Calculated properties

formula	space group	case	functional	remark	result
Ta₄CN(010) surface	C2/m, No. 12	film thickness 9.3 Å	HSE	doubtful: it includes the strain energy of another functional's geometry	surface energy 3.45 J/m²
AgZn₂Ga	P4/mmm, No. 123	-	r²SCAN	-	formation energy 0.03 eV per atom
RhAuIn4	P4/mmm	-	PBEsol+DMFT	-	largest lasting moment of a d shell in the paramagnet 0.036 μB; largest instantaneous moment of a d shell 1.097 μB; mass enhancement of the quasiparticles 1.030
Mn₂RuC₆N₆	P3̄1m, No. 162	neutral N antisite on the C site, simulation box of 30 atoms	r²SCAN	-	net spin moment of the cell 1 μB; largest spin moment on one atom 4.377 μB
Co₂Hf₃Si₄(110) surface	C2/m, No. 12	film thickness 14.2 Å	HSE03	-	theoretical band gap 0.00 eV
TaNi2AlGe2	I4mm	-	LDA	doubtful: it includes the strain energy of another functional's geometry	energy of mixing from TaNi2Al3 and TaNi2Ge3 in the P4/mmm structure -22.81 meV/atom
Sc₄RuZn(110) surface	P4/mmm, No. 123	film thickness 9.1 Å	r²SCAN+D3(BJ)	-	surface energy 1.71 J/m²
ordered Ta₀.₂₅Nb₀.₇₅Se₂	P3̄m1, No. 164	-	vdW-DF-cx	doubtful: it includes the strain energy of another functional's geometry	energy of mixing from TaSe2 and NbSe2 in the P-3m1 structure -0.737 meV/atom